Simulation summary

orthorhombic HfNbTi2O8 in Immm, neutral V_O defect (next to 1 Nb and 2 Ti), 36-atom cell, chemical potentials of the pure elements; r²SCAN+rVV10 (remark: doubtful: it includes the strain energy of another functional's geometry); defect formation enthalpy ΔH_f 6.29 eV
monoclinic Pb4SSeTe2 in P2/m, neutral Se_S defect, 32-atom cell, chemical potentials of the pure elements; r²SCAN; defect formation enthalpy ΔH_f -0.08 eV
BiIn3Te6, neutral Te_In defect (6-fold site) in a sheet, 40-atom cell, chemical potentials of the pure elements; HSE (remark: doubtful: it includes the strain energy of another functional's geometry); defect formation enthalpy ΔH_f 1.91 eV
trigonal Hf3ZrS5Se3 in P3m1, neutral S_Se defect (site 2 of 3), 36-atom cell, chemical potentials of the pure elements; rVV10; defect formation enthalpy ΔH_f -0.62 eV
tetragonal MgTl2SnS4 in I-42m, neutral V_Sn defect, 32-atom cell, chemical potentials of the pure elements; r²SCAN+rVV10 (remark: doubtful: the cell's symmetry or starting geometry may have kept it from a lower structure); defect formation enthalpy ΔH_f 6.06 eV
tetragonal La4CuZn in P4/mmm, neutral La_Zn defect, 24-atom cell, chemical potentials of the pure elements; HSE (remark: doubtful: it includes the strain energy of another functional's geometry); defect formation enthalpy ΔH_f 1.83 eV
monoclinic Au2Ag3 in C2/m, neutral B_i defect, supercell size: 30 atoms, chemical potential limit: Ag-rich; PET-OMat-S (machine-learned potential); defect formation enthalpy ΔH_f 1.81 eV
tetragonal Sc4IrPd3 in P4/mmm, neutral V_Sc defect (next to 8 Pd and 6 Sc), 32-atom cell, chemical potentials of the pure elements; N12 (remark: doubtful: it includes the strain energy of another functional's geometry); defect formation enthalpy ΔH_f 2.59 eV
UPd2Al3 in P6/mmm, neutral Al vacancy, 36-atom cell, from the pure elements; SevenNet-0 (machine-learned potential) (remark: not the ground state); defect formation enthalpy ΔH_f 1.53 eV
trigonal Au4Ga3Sn3 in P3m1, neutral V_Au defect (site 4 of 4), 40-atom cell, chemical potentials of the pure elements; PET-MAD-S 1.6 (machine-learned potential); defect formation enthalpy ΔH_f 0.88 eV
tetragonal BaCuSi in P4/nmm, neutral V_Si defect, 24-atom cell, chemical potentials of the pure elements; rMS-RPBEl (remark: doubtful: it includes the strain energy of another functional's geometry); defect formation enthalpy ΔH_f 1.25 eV
trigonal Hf2Ti2SSe7 in P3m1, neutral S_Se defect (site 5 of 7), 36-atom cell, chemical potentials of the pure elements; rVV10; defect formation enthalpy ΔH_f -0.65 eV